With r²SCAN+rVV10, we obtain for a sulfur adatom on rhodium (100) (remark: the program warned about an electronic state) an adatom–Rh bond length (shortest) at the most stable site of 2.32 Å, a Δz from the clean surface's topmost atom, at the most stable binding site of 1.36 Å, a Bader charge at the preferred adsorption site of -0.37 e and an adatom local spin magnetic moment, magnitude, by Hirshfeld analysis at the energetically most favourable site of 0.00 μB.